ωB97M-V//r2SCAN+rVV10 with a CCSD(T) cluster correction gives the etch step (*O)2SiF(OH) + HF(g) + NH3(g) → (*O)SiF2(OH) + *OH + NH3(g) (HF breaking the Si-O back bond, with NH3 as the proton's relay) on a-SiO2 with 4.1 OH/nm² (initial bond lengths at one Si site: Si–F 1.59 Å, Si–O 1.59, 1.61, 1.63 Å, cell area 1.45 nm²) (remark: r2SCAN+rVV10 missed its lab check on barriers; one patch of a glass that a learned potential made; one site of one small amorphous model; the reference surface relaxed to a lower form; the surface is metastable, as it has a lower form) an Ea from the adsorbed state of 0.49 eV, a transition state energy with respect to the separated reactants of -0.83 eV and a barrier for the reverse step, starting from an intermediate of 0.33 eV.

HSE06-D3(BJ)//r2SCAN+rVV10 gives the etch step (*Si)3Si(CH3) + HF(g) → (*Si)3SiF + CH4(g) (HF replacing CH3) on CH3-functionalized silicon (111) with a single Si-CH3 bond at each outermost atom (computational cell spanning 1.15 nm² in the surface plane) (remark: r2SCAN+rVV10 missed its lab check on barriers) an Ea (from the adsorbed state) of 2.15 eV, a TS energy relative to isolated reactants of 2.01 eV and a reverse barrier height measured from the adsorbed product state of 3.39 eV.

HSE06-D3(BJ)//r2SCAN+rVV10 predicts that the reaction N-H* + Si(nPr)Cl3 → N-Si(nPr)Cl2* + HCl (first ligand exchange) on β-Si3N4(0001) terminated with 6.0 NH2 and 6.0 NH groups per nm² (cell cross-section 1.50 nm² parallel to the surface) (remark: r2SCAN+rVV10 missed its lab check on barriers) has an Ea from the adsorbed state of 0.51 eV and an ETS relative to separated reactants of -0.11 eV.

r2SCAN+rVV10 predicts that the reaction H(g) + H* → H2(g) (abstraction by a radical) at a surface C atom on 4H-polytype SiC(000-1) covered by H (cell cross-section 0.98 nm² parallel to the surface) (remark: this method missed its lab check on barriers) has an Ea from the adsorbed state of 0.07 eV, an ETS relative to separated reactants of -0.01 eV, an activation energy of the reverse reaction starting from the adsorbed products of 0.32 eV and an overall activation energy, largest rise from any state to a later one, with desorption included of 0.07 eV.

r2SCAN+rVV10 gives the reaction MoOF4 → MoOF3* + F* at a full inhibitor layer of acetic acid (bound by AcOH → C2H3O2* + ½ H2; 5.6 per nm²) on clean TiN(100) (cell footprint 1.78 nm²) (remark: not checked against measurements; from a constrained structure, not a true saddle; its electronic state is in doubt; the adsorbed precursor is ionized, so this holds only at about one per cell; the inhibitors move aside, over an unknown barrier) an activation barrier relative to the adsorbed state of 0.90 eV.

ωB97M-V//r2SCAN+rVV10 gives the reaction N-H* + HfCp2Cl2 → N-Hf(C5H5)2Cl* + HCl (HfCp2Cl2 = dichlorobis(cyclopentadienyl)hafnium) on AlN(0001) fully covered by NH2 and NH3 in a 3:1 ratio, one per top Al site (cell footprint 1.00 nm²) (remark: r2SCAN+rVV10 missed its lab check on barriers; a higher saddle may lie on the way; the polar slab has an unscreened field) an activation barrier relative to the adsorbed state of 2.08 eV and an ETS relative to the separated reactants of 1.20 eV.

rev-vdW-DF2 on r2SCAN+rVV10 geometries gives the reaction Hf-O + H2 → Hf-H + H-O of one molecule with one Hf-O bond in amorphous phase of HfO2 (one site picked for a low-lying product, d(Hf–O) = 1.91 Å, ∠Hf–O–Hf = 140°, attacked Hf bound to 6 O, leaving O to 2 Hf) (remark: barely checked against measurements; a learned potential made the glass; other bonds change too; probably about 0.2 eV too low, to judge by coupled cluster on molecules; the search is unsure in glasses with a metal; includes the molecule's move from another atom, where it may react more easily; the attacked bond doesn't fully break) a barrier to reaction from the molecule's energetically most favourable state beside the bond of 0.85 eV.

r2SCAN+rVV10 gives the reaction O-H* + SnBr4 → O-SnBr3* + HBr (first ligand exchange) on hydroxylated wurtzite ZnO(0001), OH_br density = 5.6 nm⁻² (br = bridging) (cell cross-section 1.08 nm² parallel to the surface) (remark: this method missed its lab check on barriers; a higher saddle may lie on the way; the polar slab has an unscreened field; the saddle covers only a later part of the step; the saddle may be that of another motion) an Ea from the adsorbed state of 2.29 eV, an ETS relative to separated reactants of -0.69 eV, an activation energy of the reverse reaction starting from the adsorbed products of 0.02 eV and an overall activation energy, largest rise from any state to a later one, with desorption included of 2.74 eV.